Simulation summary

| crystal | case | theory | calculated VBM–CBM gap [eV] |
|---|---|---|---|
| WMo2SnTe8 | atomically thin sheet, in-plane uniaxial ε = +1.5%, ⊥ shortest lattice translation | PBE+D3(BJ) | 0.00 |